First-principles data

[LDA] ordered Si1.5Ge0.5C (Imm2), (100) slab, 9.4 Å slab: VBM depth below vacuum = 5.40 eV
[PBE] Sc3Sb2AsSe3Te6, sheet (remark: doubtful): VBM depth below vacuum = 5.81 eV
[HSE06] wurtzite indium mononitride (P6_3mc), (10-10) slab, 6.1 Å slab: VBM depth below vacuum = 5.74 eV
[r2SCAN+rVV10] aluminium monoxycarbide (P-6m2), (11-20) slab, 3.5 Å slab: VBM depth below vacuum = 5.70 eV
[r2SCAN+D3(BJ)-ATM] HfSiO4 (Cmmm), (010) surface, 6.5 Å film: VBM depth below vacuum = 7.59 eV
[PBE] GeSc2Te4, sheet: VBM depth below vacuum = 5.26 eV
[PBEsol] GaAl3As3Bi (R3m), (11-20) slab, 4.1 Å slab: VBM depth below vacuum = 5.26 eV
[PBE0@PBE] hafnium tin oxide HfSnO4 (P2_1/c), (001) slab, 8.1 Å slab: VBM depth below vacuum = 8.26 eV
[PBE] vacancy-ordered double perovskite cesium hexaiodotellurate(IV), (111) slab, 6.7 Å slab: VBM depth below vacuum = 5.84 eV
[rSCAN] boron nitride (P-6m2), sheet, 5-layer stack: VBM depth below vacuum = 6.08 eV
[r2SCAN] Ge (P43212), (001) surface, 7.0 Å film, hydrogen-capped: VBM depth below vacuum = 5.38 eV
[HSE03] gamma-CuI (F-43m), (110) surface, 6.3 Å film: VBM depth below vacuum = 5.61 eV; vs measured: CuI (F-43m): ionisation energy = 5.2 eV
[r2SCAN] ordered PtS0.25Se1.75 (Pm), sheet, number of layers: 1 (remark: doubtful): VBM depth below vacuum = 5.96 eV
[PBE+D3(BJ)] BiSbSeTe2 (R3m), sheet, 3-layer stack (remark: doubtful): VBM depth below vacuum = 4.32 eV
[rVV10] 3C-SiC (F-43m), (110) surface, 15.4 Å film, hydrogen-capped: VBM depth below vacuum = 5.24 eV
[r2SCAN+rVV10] copper indium aluminum oxide Cu3In2AlO6 (C2/m), (100) slab, 5.1 Å slab: VBM depth below vacuum = 5.59 eV
[PBEsol] BaCd2CTe (P3m1), (11-20) slab, 8.8 Å slab: VBM depth below vacuum = 3.91 eV
[rSCAN] BiSbSe2Te (P2/m), sheet, 2 layers: VBM depth below vacuum = 5.48 eV
[PBE] niobium(III) nitride (I4_1md), (110) slab, 6.1 Å slab: VBM depth below vacuum = 2.52 eV
[r2SCAN] ordered Hf0.5Zr0.5S2, sheet: VBM depth below vacuum = 6.67 eV
[LDA] lead tin oxide Pb3SnO4 (Pm), sheet, 2-layer stack (remark: doubtful): VBM depth below vacuum = 5.21 eV
[HSE06@PBE] ZnO (P42/mnm), (100) surface, 11.0 Å film: VBM depth below vacuum = 7.13 eV; vs measured: ZnO (P63mc): ionisation energy = 7.82 eV (photothreshold)
[PBE+D3(BJ)] wurtzite AlAs (P63mc), (10-10) surface, 7.0 Å film: VBM depth below vacuum = 5.39 eV; vs measured: AlAs (F-43m): ionisation energy = 6 eV
[r2SCAN] Hf3SnSe2S6, neutral selenium vacancy (VSe) in a sheet, 36-atom supercell: VBM depth below vacuum = 6.28 eV
[LDA] CdI2-type hafnium(IV) selenide, sheet, 2-layer stack: VBM depth below vacuum = 5.55 eV
[r2SCAN] wurtzite magnesium monoxide (P6_3mc), (10-10) slab, 11.4 Å slab: VBM depth below vacuum = 5.63 eV; vs measured: MgO (Fm-3m): ionisation energy = 6.7 eV (MIES)
[PBEsol] indium gallium nitride InGa2N3 (Cmc2_1), (100) slab, 9.9 Å slab: VBM depth below vacuum = 6.12 eV
[r2SCAN+rVV10] 2H-tungsten(IV) telluride (P6_3/mmc), sheet, 3-layer stack: VBM depth below vacuum = 4.82 eV
[SCAN] ordered In0.5Ga0.5Se0.5Te0.5 (R3m), sheet, 4-layer stack (remark: doubtful): VBM depth below vacuum = 5.43 eV
[HSE06] hafnium zirconium sulfide HfZr2S6, neutral sulfur vacancy (VS) (next to 1 Hf and 2 Zr) in a sheet, 27-atom supercell: VBM depth below vacuum = 5.02 eV
[PBEsol] ordered Cd0.5Zn0.5O (R3m), (11-20) slab, 6.6 Å slab: VBM depth below vacuum = 5.74 eV
[HSE06@PBE] gallium aluminum phosphide Ga2AlP3 (Imm2), (100) slab, 5.8 Å slab: VBM depth below vacuum = 5.97 eV